SrCu4Ge2 (Cmmm); DFT-r2SCAN; average QTAIM charge of Sr: 1.38 e; average QTAIM charge of Cu: -0.09 e; average QTAIM charge of Ge: -0.51 e
C30H22N2 (P-1); r2SCAN+rVV10; average QTAIM charge of C: 0.05 e; average QTAIM charge of H: 0.05 e; average QTAIM charge of N: -1.35 e
LaNi4Cu (P-6m2); DFT-r2SCAN; average QTAIM charge of La: 1.46 e; average QTAIM charge of Ni: -0.31 e; average QTAIM charge of Cu: -0.22 e
BaSrNi2P2 (P-3m1); DFT-r2SCAN; average QTAIM charge of Ba: 1.23 e; average QTAIM charge of Sr: 1.39 e; average QTAIM charge of Ni: -0.20 e; average QTAIM charge of P: -1.11 e
Pd9CuSn2 (P4/mmm); DFT-r2SCAN; average QTAIM charge of Pd: -0.23 e; average QTAIM charge of Cu: 0.30 e; average QTAIM charge of Sn: 0.89 e
HfPtCuZn (F-43m); DFT-r2SCAN; average QTAIM charge of Hf: 1.77 e; average QTAIM charge of Pt: -1.66 e; average QTAIM charge of Cu: -0.37 e; average QTAIM charge of Zn: 0.25 e
Cs2CaMgSb2 (P-4m2); r2SCAN+rVV10; average QTAIM charge of Cs: 0.69 e; average QTAIM charge of Ca: 1.36 e; average QTAIM charge of Mg: 1.46 e; average QTAIM charge of Sb: -2.10 e
Na4PoSe (P4/mmm); r2SCAN+rVV10; average QTAIM charge of Na: 0.82 e; average QTAIM charge of Po: -1.61 e; average QTAIM charge of Se: -1.67 e